DFT results

## Σ55 (756)[11-2] symmetric tilt grain boundary in bcc W
PBEsol + Landauer transport results
remark: the same calculation in r2SCAN missed its lab check
specific resistance: 1.19 fΩ m²
mean electron reflection probability: 52.4 %
Landauer conductance per area: 0.4411 ×10¹⁵ S/m²

## Rh/H/Rh sandwich with fcc (111) leads and an H coverage of 3.6 atoms/nm², listed from the bottom up, close-packed rows parallel, the two leads aligned
r²SCAN + Landauer transport results
remark: this method missed its lab check on sharp joins of pure metals; an idealized interface; it has moments that may be an artifact
specific resistance: 0.0239 fΩ m²
mean electron reflection probability: 5.01 %
Landauer conductance per area: 2.101 ×10¹⁵ S/m²

## Σ7 (41-50) twin boundary in WC-type TaN
LAK + Landauer transport results
remark: the same calculation in r2SCAN missed its lab check on pure metals' clean boundaries; a lower structure may exist; sensitive to the cell, as the crystal has few channels
specific resistance: 162 fΩ m²
mean electron reflection probability: 82.4 %
Landauer conductance per area: 0.005091 ×10¹⁵ S/m²

## CsCl-type NiAl(110) with 6.9 S/nm² at its interface with another CsCl-type NiAl(110), listed from the bottom up, close-packed rows parallel
PBEsol + Landauer transport results
remark: the same calculation in r2SCAN missed its lab check on sharp joins of pure metals; an idealized interface
specific resistance: 1.10 fΩ m²
mean electron reflection probability: 53.1 %
Landauer conductance per area: 0.4833 ×10¹⁵ S/m²